{"formula": "amorphous InGaZnO4 (cooled at 270 K/ps)", "case": "In atom (with a share of the trapped electrons; neighbours O at 2.19 and 2.21 Å; nearest metal Zn at 3.09 Å; 3.0 Å from the defect) at interstitial H (charge -1; as a hydroxyl; nearest metals Ga at 2.6 Å, Zn at 2.6 Å, Ga at 2.7 Å, Zn at 2.7 Å and In at 3.0 Å)", "xc": "LAK on r2SCAN geometries", "remark": "such values missed their lab check, which had only other elements; a learned potential made the glass; it may ionize in a larger cell; metals trap two of the electrons, and in HSE06 such forms are almost never as stable as charge +1; includes a lasting rearrangement of the glass; the sign means little, as η is near 1", "¹¹⁵In C_Q [MHz]": -351, "ηQ": 0.95}
{"formula": "amorphous In-Ga-Zn-O (In:Ga:Zn = 10:1:1)", "case": "In atom (with a share of the trapped electrons; neighbours O at 2.10, 2.15 and 2.15 Å; nearest metal In at 2.74 Å; 2.76 Å from the defect) at interstitial H (charge -1; as a hydroxyl; nearest metals In at 2.6 Å, Zn at 2.6 Å, In at 2.7 Å, In at 2.8 Å and Zn at 2.9 Å)", "xc": "HSE06 on r2SCAN geometries", "remark": "such values missed their lab check, which had only other elements; a learned potential made the glass; it may ionize in a larger cell; metals trap two of the electrons, and in HSE06 such forms are almost never as stable as charge +1", "¹¹⁵In C_Q [MHz]": 291, "ηQ": 0.65}
{"formula": "amorphous In-Ga-Zn-O (In:Ga:Zn = 1:3:2)", "case": "In atom (bonded to 5 O; 3.86 Å from the defect) at an O vacancy holding two H (charge +2; as one H on metal and a hydroxyl; the missing O was bonded to 2 Ga and 1 Zn; nearest metals Ga at 1.7 Å, Zn at 1.9 Å, Ga at 2.5 Å, Ga at 3.1 Å and In at 3.5 Å)", "xc": "HSE06 on r2SCAN geometries", "remark": "such values missed their lab check, which had only other elements; a learned potential made the glass", "¹¹⁵In C_Q [MHz]": 411}
{"formula": "glassy In2O3", "case": "In atom (bonded to 6 O at 2.11 to 2.56 Å), sample 1, generated by quenching, no defect introduced", "xc": "r2SCAN with semicore states", "remark": "such values missed their lab check, which had only other elements; a learned potential made the glass", "¹¹⁵In C_Q [MHz]": -215}
{"formula": "amorphous ternary oxide containing indium and gallium in a mole ratio of 3 to 1", "case": "In atom (bonded to 6 O; to 5 O without the defect; 3.87 Å from the defect) at an O vacancy (charge 0; the missing O was bonded to 3 In and 1 Ga; nearest metals In at 1.9 Å, In at 2.2 Å, In at 2.5 Å, Ga at 3.1 Å and Ga at 3.5 Å)", "xc": "r2SCAN meta-GGA", "remark": "such values missed their lab check, which had only other elements; a learned potential made the glass; it may ionize in a larger cell; includes a lasting rearrangement of the glass; the sign means little, as η is near 1", "¹¹⁵In C_Q [MHz]": 220, "ηQ": 0.99}
{"formula": "amorphous In-Ga-Zn-O (In:Ga:Zn = 2:3:1)", "case": "In atom (bonded to 6 O; 3.97 Å from the defect) at an O vacancy holding one H (charge -1; as H on metal; the missing O was bonded to 2 In, 1 Ga and 1 Zn; nearest metals In at 1.5 Å, In at 1.8 Å, In at 2.6 Å, In at 2.8 Å and Ga at 3.4 Å)", "xc": "HSE06 on r2SCAN geometries", "remark": "such values missed their lab check, which had only other elements; a learned potential made the glass; metals trap two of the electrons, and in HSE06 such forms are almost never as stable as charge +1", "¹¹⁵In C_Q [MHz]": 246}
{"formula": "amorphous ternary oxide containing indium and zinc in a mole ratio of 2 to 1", "case": "In atom (bonded to 6 O; 2.75 Å from the defect) at interstitial H (charge +1; as a hydroxyl; nearest metals Zn at 2.3 Å, In at 2.6 Å, In at 2.7 Å, In at 2.8 Å and In at 2.8 Å)", "xc": "LAK on r2SCAN geometries", "remark": "such values missed their lab check, which had only other elements; a learned potential made the glass", "¹¹⁵In C_Q [MHz]": -208}
{"formula": "amorphous In-Ga-Zn-O (In:Ga:Zn = 2:1:1)", "case": "In atom (with a share of the trapped electrons; neighbours O at 2.04, 2.08, 2.20 and 2.22 Å; nearest metal Zn at 2.64 Å; 2.11 Å from the defect) at an O vacancy (charge 0; the missing O was bonded to 3 In and 1 Zn; nearest metals Zn at 1.7 Å, In at 2.1 Å, In at 2.1 Å, In at 2.6 Å and In at 3.5 Å)", "xc": "r2SCAN meta-GGA", "remark": "such values missed their lab check, which had only other elements; a learned potential made the glass", "¹¹⁵In C_Q [MHz]": 211, "ηQ": 0.16}
{"formula": "amorphous In-Ga-Zn-O (In:Ga:Zn = 3:1:2)", "case": "In atom (bonded to 6 O at 2.11 to 2.49 Å), sample 4, generated by quenching, no defect introduced", "xc": "r2SCAN with semicore states", "remark": "such values missed their lab check, which had only other elements; a learned potential made the glass", "¹¹⁵In C_Q [MHz]": -196}
{"formula": "amorphous ternary oxide containing indium and zinc in a mole ratio of 5 to 1", "case": "In atom (bonded to 6 O; 3.60 Å from the defect) at an O vacancy holding one H (charge +1; as H on metal; the missing O was bonded to 3 In and 1 Zn; nearest metals In at 2.0 Å, Zn at 2.5 Å, In at 2.6 Å, In at 2.8 Å and In at 3.0 Å)", "xc": "r2SCAN meta-GGA", "remark": "such values missed their lab check, which had only other elements; a learned potential made the glass; the sign means little, as η is near 1", "¹¹⁵In C_Q [MHz]": -202, "ηQ": 0.92}
{"formula": "amorphous In-Ga-Zn-O (In:Ga:Zn = 3:1:1)", "case": "In atom (bonded to 5 O; to 6 O without the defect; 2.33 Å from the defect) at an O vacancy (charge +2; the missing O was bonded to 2 In and 2 Zn; nearest metals In at 2.2 Å, In at 2.3 Å, Zn at 2.4 Å, Zn at 2.8 Å and Zn at 3.0 Å)", "xc": "r2SCAN meta-GGA", "remark": "such values missed their lab check, which had only other elements; a learned potential made the glass", "¹¹⁵In C_Q [MHz]": 223, "ηQ": 0.61}
{"formula": "amorphous In-Ga-Zn oxide (In:Ga:Zn = 5:1:3)", "case": "In atom (bonded to 6 O; to 5 O without the defect; 2.73 Å from the defect) at interstitial H (charge +1; as a hydroxyl; nearest metals Zn at 2.4 Å, In at 2.7 Å, Ga at 2.8 Å, In at 2.8 Å and Zn at 3.0 Å)", "xc": "HSE06 on r2SCAN geometries", "remark": "such values missed their lab check, which had only other elements; a learned potential made the glass", "¹¹⁵In C_Q [MHz]": -220}